Computed values

polar orthorhombic Hf0.5Zr0.5O2 (space group 29) with cation-site Ba at 6.25% and compensating O vacancies on 3.12% of the O sublattice, cell and ions relaxed to zero stress, single Hf15Zr15Ba2O62 SQS cell, single-domain state, 1 along the long axis, 3 along P measured from the fluorite phase / HSE06 hybrid DFT (remark: not checked against measurements) / piezoelectric constant d33: -2.0 pm/V / piezoelectric constant d31: -3.9 pm/V / piezoelectric constant d32: -4.5 pm/V / piezoelectric constant d15: -7.9 pm/V / piezoelectric constant d24: 4.1 pm/V / piezoelectric constant d33,f of a clamped film (along c): -4.27 pm/V
yttrium-doped wurtzite Ga0.75Sc0.25N (2.08% of cation sites), zero external stress, random alloy modelled by one Ga35Sc12YN48 SQS, no domain walls / DFT-LDA (remark: the same calculation in r2SCAN+rVV10 missed its lab check) / piezoelectric constant d33: 10.7 pm/V / piezoelectric constant d31: -4.3 pm/V / piezoelectric constant d15: -4.0 pm/V / piezoelectric constant d33,f of a clamped film (along c): 6.49 pm/V
columnar-ordered In-substituted wurtzite AlN (In on 25% of cation sites, filled columns parallel to the c axis), fully relaxed Al36In12N48 supercell, single-domain / HSE06 hybrid DFT (remark: the same calculation in r2SCAN+rVV10 missed its lab check) / piezoelectric constant d33: 5.4 pm/V / piezoelectric constant d31: -2.4 pm/V / piezoelectric constant d15: -3.6 pm/V / piezoelectric constant d33,f of a clamped film (along c): 3.94 pm/V
wurtzite-structure ZnO containing 25 at.% lithium and 25 at.% gallium relative to total cations, zero external stress, random alloy modelled by one Zn24Li12Ga12O48 SQS, no domain walls / r2SCAN meta-GGA (remark: the same calculation in r2SCAN+rVV10 missed its lab check) / piezoelectric constant d33: 11.9 pm/V / piezoelectric constant d31: -5.6 pm/V / piezoelectric constant d15: -12.1 pm/V / piezoelectric constant d33,f of a clamped film (along c): 7.02 pm/V
polar orthorhombic (Pca21) ZrO2 with Sc on 12.5% of the cation sites and Nb on 12.5% of the cation sites, cell and ions relaxed to zero stress, single Zr24Sc4Nb4O64 SQS cell, single-domain state, 1 along the long axis, 3 along P measured from the fluorite phase / DFT (PBEsol) (remark: not checked against measurements) / piezoelectric constant d33: -2.2 pm/V / piezoelectric constant d31: -4.5 pm/V / piezoelectric constant d32: -3.2 pm/V / piezoelectric constant d15: -4.7 pm/V / piezoelectric constant d24: 10.3 pm/V / piezoelectric constant d33,f of a clamped film (along c): -4.53 pm/V
lutetium-doped wurtzite Ga0.75Sc0.25N (4.17% of cation sites), zero external stress, random alloy modelled by one Ga34Sc12Lu2N48 SQS, no domain walls / DFT-LDA (remark: the same calculation in r2SCAN+rVV10 missed its lab check) / piezoelectric constant d33: 11.8 pm/V / piezoelectric constant d31: -4.7 pm/V / piezoelectric constant d15: -3.8 pm/V / piezoelectric constant d33,f of a clamped film (along c): 7.02 pm/V
wurtzite-structure AlN containing 8.33 at.% lithium and 16.7 at.% hafnium relative to total cations, zero external stress, random alloy modelled by one Al36Hf8Li4N48 SQS, no domain walls / r2SCAN meta-GGA (remark: the same calculation in r2SCAN+rVV10 missed its lab check) / piezoelectric constant d33: 15.0 pm/V / piezoelectric constant d31: -5.4 pm/V / piezoelectric constant d15: -3.6 pm/V / piezoelectric constant d33,f of a clamped film (along c): 9.69 pm/V
magnesium-doped wurtzite ZnO (50% of cation sites), zero external stress, random alloy modelled by one Zn24Mg24O48 SQS, no domain walls / HSE06 hybrid DFT (remark: the same calculation in r2SCAN+rVV10 missed its lab check) / piezoelectric constant d33: 14.3 pm/V / piezoelectric constant d31: -6.3 pm/V / piezoelectric constant d15: -8.4 pm/V / piezoelectric constant d33,f of a clamped film (along c): 7.64 pm/V
polar orthorhombic (Pca21) ZrO2 with Sc on 3.12% of the cation sites and V on 3.12% of the cation sites, cell and ions relaxed to zero stress, single Zr30ScVO64 SQS cell, single-domain state, 1 along the long axis, 3 along P measured from the fluorite phase / DFT (PBEsol) (remark: not checked against measurements) / piezoelectric constant d33: -2.1 pm/V / piezoelectric constant d31: -5.0 pm/V / piezoelectric constant d32: -3.3 pm/V / piezoelectric constant d15: -5.2 pm/V / piezoelectric constant d24: 10.3 pm/V / piezoelectric constant d33,f of a clamped film (along c): -4.59 pm/V
wurtzite-structure AlN containing 25 at.% magnesium and 25 at.% silicon relative to total cations, zero external stress, random alloy modelled by one Al24Mg12Si12N48 SQS, no domain walls / r2SCAN meta-GGA (remark: the same calculation in r2SCAN+rVV10 missed its lab check) / piezoelectric constant d33: 5.7 pm/V / piezoelectric constant d31: -2.3 pm/V / piezoelectric constant d15: -2.4 pm/V / piezoelectric constant d33,f of a clamped film (along c): 4.25 pm/V
polar orthorhombic Hf0.5Zr0.5O2 (space group 29) with cation-site Ca at 6.25% and compensating O vacancies on 3.12% of the O sublattice, cell and ions relaxed to zero stress, single Hf15Zr15Ca2O62 SQS cell, single-domain state, 1 along the long axis, 3 along P measured from the fluorite phase / DFT-LDA (remark: not checked against measurements) / piezoelectric constant d33: -2.7 pm/V / piezoelectric constant d31: 1.3 pm/V / piezoelectric constant d32: -3.5 pm/V / piezoelectric constant d15: -0.5 pm/V / piezoelectric constant d24: 8.3 pm/V / piezoelectric constant d33,f of a clamped film (along c): -3.43 pm/V
polar orthorhombic HfO2 (space group 29) with cation-site Mg at 3.12% and compensating O vacancies on 1.56% of the O sublattice, cell and ions relaxed to zero stress, single Hf31MgO63 SQS cell, single-domain state, 1 along the long axis, 3 along P measured from the fluorite phase / r²SCAN+rVV10 (remark: not checked against measurements) / piezoelectric constant d33: -1.8 pm/V / piezoelectric constant d31: -2.4 pm/V / piezoelectric constant d32: -2.0 pm/V / piezoelectric constant d15: -2.5 pm/V / piezoelectric constant d24: 6.6 pm/V / piezoelectric constant d33,f of a clamped film (along c): -3.11 pm/V
polar orthorhombic (Pca21) HfO2 with Pb on 6.25% of the cation sites and compensating vacancies on 3.12% of the O sites, stress-free, one quasi-random Hf30Pb2O62 cell, single domain, axis 1 the long one and 3 along the polarization as counted from fluorite / DFT (PBEsol) (remark: not checked against measurements) / piezoelectric constant d33: -1.8 pm/V / piezoelectric constant d31: -3.0 pm/V / piezoelectric constant d32: -2.9 pm/V / piezoelectric constant d15: -2.9 pm/V / piezoelectric constant d24: 6.9 pm/V / piezoelectric constant d33,f of a clamped film (along c): -3.64 pm/V
wurtzite-structure GaN containing 8.33 at.% magnesium and 4.17 at.% niobium relative to total cations, zero external stress, random alloy modelled by one Ga42Mg4Nb2N48 SQS, no domain walls / DFT-LDA (remark: the same calculation in r2SCAN+rVV10 missed its lab check) / piezoelectric constant d33: 3.9 pm/V / piezoelectric constant d31: -1.9 pm/V / piezoelectric constant d15: -3.5 pm/V / piezoelectric constant d33,f of a clamped film (along c): 2.76 pm/V
wurtzite AlN with B on 4.17% of the cation sites and La on 4.17% of the cation sites, stress-free, one quasi-random Al44B2La2N48 cell, single domain / HSE06 hybrid DFT (remark: the same calculation in r2SCAN+rVV10 missed its lab check) / piezoelectric constant d33: 5.8 pm/V / piezoelectric constant d31: -2.4 pm/V / piezoelectric constant d15: -3.7 pm/V / piezoelectric constant d33,f of a clamped film (along c): 4.32 pm/V
Si-substituted wurtzite GaN (cation-site fraction 6.25%) with compensating cation vacancies (cation-site fraction 2.08%), zero external stress, random alloy modelled by one Ga44Si3N48 SQS, no domain walls / DFT-LDA (remark: the same calculation in r2SCAN+rVV10 missed its lab check) / piezoelectric constant d33: 2.8 pm/V / piezoelectric constant d31: -1.5 pm/V / piezoelectric constant d15: -3.5 pm/V / piezoelectric constant d33,f of a clamped film (along c): 2.12 pm/V
wurtzite-structure AlN containing 8.33 at.% strontium and 8.33 at.% germanium relative to total cations, zero external stress, random alloy modelled by one Al40Sr4Ge4N48 SQS, no domain walls / HSE06 hybrid DFT (remark: the same calculation in r2SCAN+rVV10 missed its lab check) / piezoelectric constant d33: 5.5 pm/V / piezoelectric constant d31: -2.3 pm/V / piezoelectric constant d15: -4.0 pm/V / piezoelectric constant d33,f of a clamped film (along c): 4.00 pm/V
polar orthorhombic (Pca21) HfO2 with Sr on 6.25% of the cation sites and compensating vacancies on 3.12% of the O sites, with the dopants filling adjacent cation planes in turn, normal to the polar phase's b axis, stress-free, Hf30Sr2O62 cell, single domain, axis 1 the long one and 3 along the polarization as counted from fluorite / HSE06 hybrid DFT (remark: not checked against measurements) / piezoelectric constant d33: -2.0 pm/V / piezoelectric constant d31: -8.8 pm/V / piezoelectric constant d32: -1.7 pm/V / piezoelectric constant d15: -12.5 pm/V / piezoelectric constant d24: 2.4 pm/V / piezoelectric constant d33,f of a clamped film (along c): -4.21 pm/V
wurtzite-structure GaN containing 4.17 at.% calcium and 4.17 at.% hafnium relative to total cations, zero external stress, random alloy modelled by one Ga44Ca2Hf2N48 SQS, no domain walls / DFT (PBEsol) (remark: the same calculation in r2SCAN+rVV10 missed its lab check) / piezoelectric constant d33: 4.2 pm/V / piezoelectric constant d31: -2.0 pm/V / piezoelectric constant d15: -3.6 pm/V / piezoelectric constant d33,f of a clamped film (along c): 2.94 pm/V
wurtzite-structure GaN containing 16.7 at.% zinc and 8.33 at.% tantalum relative to total cations, zero external stress, random alloy modelled by one Ga36Zn8Ta4N48 SQS, no domain walls / HSE06 hybrid DFT (remark: the same calculation in r2SCAN+rVV10 missed its lab check) / piezoelectric constant d33: 3.4 pm/V / piezoelectric constant d31: -1.5 pm/V / piezoelectric constant d15: -2.6 pm/V / piezoelectric constant d33,f of a clamped film (along c): 2.51 pm/V
columnar-ordered In-substituted wurtzite AlN (In on 16.7% of cation sites, filled columns parallel to the c axis), fully relaxed Al40In8N48 supercell, single-domain / DFT (PBEsol) (remark: the same calculation in r2SCAN+rVV10 missed its lab check) / piezoelectric constant d33: 5.9 pm/V / piezoelectric constant d31: -2.6 pm/V / piezoelectric constant d15: -3.8 pm/V / piezoelectric constant d33,f of a clamped film (along c): 4.33 pm/V
polar orthorhombic (Pca21) ZrO2 with Y on 6.25% of the cation sites and Nb on 6.25% of the cation sites, stress-free, one quasi-random Zr28Y2Nb2O64 cell, single domain, axis 1 the long one and 3 along the polarization as counted from fluorite / r²SCAN+rVV10 (remark: not checked against measurements) / piezoelectric constant d33: -2.9 pm/V / piezoelectric constant d31: -3.2 pm/V / piezoelectric constant d32: -3.1 pm/V / piezoelectric constant d15: -3.1 pm/V / piezoelectric constant d24: 9.3 pm/V / piezoelectric constant d33,f of a clamped film (along c): -4.82 pm/V
wurtzite-structure GaN containing 4.17 at.% lithium and 8.33 at.% titanium relative to total cations, zero external stress, random alloy modelled by one Ga42Ti4Li2N48 SQS, no domain walls / DFT-LDA (remark: the same calculation in r2SCAN+rVV10 missed its lab check) / piezoelectric constant d33: 3.5 pm/V / piezoelectric constant d31: -1.7 pm/V / piezoelectric constant d15: -3.3 pm/V / piezoelectric constant d33,f of a clamped film (along c): 2.44 pm/V
wurtzite-structure GaN containing 16.7 at.% calcium and 16.7 at.% hafnium relative to total cations, zero external stress, random alloy modelled by one Ga32Ca8Hf8N48 SQS, no domain walls / r²SCAN+rVV10 (remark: this method missed its lab check) / piezoelectric constant d33: 11.5 pm/V / piezoelectric constant d31: -5.0 pm/V / piezoelectric constant d15: -4.5 pm/V / piezoelectric constant d33,f of a clamped film (along c): 6.39 pm/V
wurtzite GaN with Mg on 25% of the cation sites and W on 8.33% of the cation sites, stress-free, one quasi-random Ga32Mg12W4N48 cell, single domain / r2SCAN meta-GGA (remark: the same calculation in r2SCAN+rVV10 missed its lab check) / piezoelectric constant d33: 4.7 pm/V / piezoelectric constant d31: -2.0 pm/V / piezoelectric constant d15: -3.0 pm/V / piezoelectric constant d33,f of a clamped film (along c): 3.43 pm/V
Gd,Ga-codoped polar orthorhombic (Pca2_1) ZrO2 with Gd on 6.25% and Ga on 6.25% of the cation sites and compensating vacancies on 3.12% of the O sites, cell and ions relaxed to zero stress, single Zr28Gd2Ga2O62 SQS cell, single-domain state, 1 along the long axis, 3 along P measured from the fluorite phase / r²SCAN+rVV10 (remark: not checked against measurements; uncertain, as one strain is very soft; functionals disagree widely) / piezoelectric constant d33: 2.4 pm/V
wurtzite-structure AlN containing 4.17 at.% calcium and 4.17 at.% zirconium relative to total cations, zero external stress, random alloy modelled by one Al44Ca2Zr2N48 SQS, no domain walls / DFT (PBEsol) (remark: the same calculation in r2SCAN+rVV10 missed its lab check) / piezoelectric constant d33: 8.7 pm/V / piezoelectric constant d31: -3.5 pm/V / piezoelectric constant d15: -3.5 pm/V / piezoelectric constant d33,f of a clamped film (along c): 6.05 pm/V
polar orthorhombic (Pca21) HfO2 with Gd on 3.12% of the cation sites, Sc on 3.12% of the cation sites and compensating vacancies on 1.56% of the O sites, stress-free, one quasi-random Hf30GdScO63 cell, single domain, axis 1 the long one and 3 along the polarization as counted from fluorite / r²SCAN+rVV10 (remark: not checked against measurements) / piezoelectric constant d33: -2.0 pm/V / piezoelectric constant d31: -2.2 pm/V / piezoelectric constant d32: -1.7 pm/V / piezoelectric constant d15: -2.2 pm/V / piezoelectric constant d24: 7.0 pm/V / piezoelectric constant d33,f of a clamped film (along c): -3.27 pm/V
lanthanum-doped wurtzite Al0.83Sc0.17N (16.7% of cation sites), zero external stress, random alloy modelled by one Al32Sc8La8N48 SQS, no domain walls / r2SCAN meta-GGA (remark: the same calculation in r2SCAN+rVV10 missed its lab check) / piezoelectric constant d33: 12.8 pm/V / piezoelectric constant d31: -5.4 pm/V / piezoelectric constant d15: -8.1 pm/V / piezoelectric constant d33,f of a clamped film (along c): 7.76 pm/V
polar orthorhombic (Pca21) ZrO2 with Y on 18.8% of the cation sites and compensating vacancies on 4.69% of the O sites, stress-free, one quasi-random Zr26Y6O61 cell, single domain, axis 1 the long one and 3 along the polarization as counted from fluorite / HSE06 hybrid DFT (remark: not checked against measurements; the polar phase is strongly distorted; a more distorted form of the stress-free polar phase is lower) / piezoelectric constant d33: 0.3 pm/V / piezoelectric constant d31: 2.2 pm/V / piezoelectric constant d32: -1.3 pm/V / piezoelectric constant d15: 3.8 pm/V / piezoelectric constant d24: 12.0 pm/V / piezoelectric constant d33,f of a clamped film (along c): 0.31 pm/V
wurtzite Al0.75Sc0.25N with P on 2.08% of the anion sites, stress-free, one quasi-random Al36Sc12PN47 cell, single domain / DFT-LDA (remark: the same calculation in r2SCAN+rVV10 missed its lab check) / piezoelectric constant d33: 17.8 pm/V / piezoelectric constant d31: -6.5 pm/V / piezoelectric constant d15: -2.7 pm/V / piezoelectric constant d33,f of a clamped film (along c): 10.48 pm/V
wurtzite-structure AlN containing 4.17 at.% zinc and 4.17 at.% germanium relative to total cations, zero external stress, random alloy modelled by one Al44Zn2Ge2N48 SQS, no domain walls / HSE06 hybrid DFT (remark: the same calculation in r2SCAN+rVV10 missed its lab check) / piezoelectric constant d33: 5.0 pm/V / piezoelectric constant d31: -2.1 pm/V / piezoelectric constant d15: -2.7 pm/V / piezoelectric constant d33,f of a clamped film (along c): 3.82 pm/V